DFT results

VRuIrPt in Pmmm by MACE-MPA-0 (machine-learned potential) → heat of formation -0.39 eV atom⁻¹
TiCu4Al in F-43m by MS2 (remark: doubtful: it includes the strain energy of another functional's geometry) → heat of formation -0.14 eV atom⁻¹
BaSr₂Cu₆Al₃ in C2/m by DFT-PBEsol → heat of formation -0.20 eV atom⁻¹
TaRhNi₂ in I4̄m2 by MS1 → heat of formation -0.40 eV atom⁻¹